1. PdRhSe2Br2 in #12: r2SCAN+rVV10 net magnetization 0.00 μB/atom
2. NiSiP4 in P2/m: r2SCAN mass density 3.88 g cm⁻³, energy above the convex hull of competing phases 48 meV atom⁻¹, E_coh 4.06 eV per atom, DOS(E_F) 0.24 per eV per atom
3. K2ReBr2Cl4 in I4/mmm, transition: Néel: PBE linear response θ_CW (linear response) -157 K, magnon bandwidth from linear-response theory 20 meV, magnon velocity from linear response 15.1 km/s
4. LiAlS2 (lithium aluminum disulfide) in #26: r2SCAN+rVV10 mass density 2.09 g cm⁻³, energy above the convex hull of competing phases 11 meV atom⁻¹, E_coh 4.34 eV per atom
5. 3C-silicon carbide: r2SCAN mass density 3.22 g cm⁻³, energy above the convex hull of competing phases -299 meV atom⁻¹, E_coh 6.44 eV per atom [experiment: density 3.16 g/cm³ (β), cohesive energy 6.15 eV per atom (zincblende)]
6. NaBe2AlO4 in #164: r2SCAN elastic shear modulus 133 GPa, modulus of elasticity in tension 319 GPa
7. CsTlSn2Te6 in #144: r2SCAN formation energy -0.41 eV per atom
8. MgGa2Te4 in #82: PBE mass density 4.78 g cm⁻³, energy above the convex hull of competing phases -7 meV atom⁻¹, E_coh 2.83 eV per atom
9. Ni2BeSi in Fm-3m: PBE mean atomic volume 10.1 Å³ per atom
10. CsLiCdS2 in #119: HSE06 calculated minimum vertical gap between the valence and conduction bands 3.18 eV, mass density 4.02 g cm⁻³, energy above the convex hull of competing phases -47 meV atom⁻¹
11. TmMg5In3 in #38: r2SCAN mass density 5.02 g cm⁻³, energy above the convex hull of competing phases 38 meV atom⁻¹, DOS(E_F) 0.36 per eV per atom
12. Cs4FeO2I2 in #71: r2SCAN+rVV10 net magnetization 0.00 μB/atom
13. RbTlTe in #62: r2SCAN+rVV10 net magnetization 0.00 μB/atom
14. Pb2ZnF6 in Fmm2: HSE06 mean atomic volume 14.8 Å³ per atom
15. PaTaN3 in #161: r2SCAN mean atomic volume 12.9 Å³ per atom
16. Ba3La2Cu4O11 in #107: r2SCAN mass density 6.47 g cm⁻³, E_coh 5.17 eV per atom, DOS(E_F) 0.33 per eV per atom
17. MoP4 in C2/c: r2SCAN+rVV10 mass density 4.51 g cm⁻³, energy above the convex hull of competing phases -60 meV atom⁻¹, E_coh 4.45 eV per atom, DOS(E_F) 0.06 per eV per atom
18. Te2O5 (ditellurium pentoxide) in #4: PBE formation energy -0.87 eV per atom
19. double perovskite Ca2FeReO6: r2SCAN mass density 6.06 g cm⁻³, E_coh 5.72 eV per atom
20. CrVMoO7 in #2: r2SCAN net magnetization 0.00 μB/atom
21. O2H4SeBr2 in #1: r2SCAN+D4 mass density 2.89 g cm⁻³
22. NiSe in Pca21: r2SCAN formation energy -0.23 eV per atom [experiment: NiSe (phase not stated): formation enthalpy -74.9 kJ/mol (298 K)]
23. Rb2CoCl6 in #225: r2SCAN+U mass density 3.12 g cm⁻³, energy above the convex hull of competing phases 106 meV atom⁻¹, DOS(E_F) 0.70 per eV per atom
24. MnS2 (manganese disulfide) in #164: r2SCAN+rVV10 (remark: the magnetic order is undecided) net magnetization 1.00 μB/atom
25. CaMo2O4 in #227: r2SCAN+U calculated minimum vertical gap between the valence and conduction bands 3.21 eV
26. K2MgGeS4 in I-42m: HSE06 calculated minimum vertical gap between the valence and conduction bands 4.09 eV
27. TlPtO3 in #12: rev-vdW-DF2 mean atomic volume 17.4 Å³ per atom
28. NdMg5Pt3 in #38: PBEsol mean atomic volume 19.6 Å³ per atom
29. KPt2S3 in #166: DD-r2SCANH with spin-orbit coupling calculated VBM–CBM gap 2.21 eV
30. Lu2O2Te in #139: r2SCAN bulk elastic modulus 92 GPa
31. Na2PbSiO5 in #129: r2SCAN mass density 5.15 g cm⁻³, energy above the convex hull of competing phases 6 meV atom⁻¹, E_coh 4.67 eV per atom
32. CsInBiSb in #65: r2SCAN+rVV10 net magnetization 0.00 μB/atom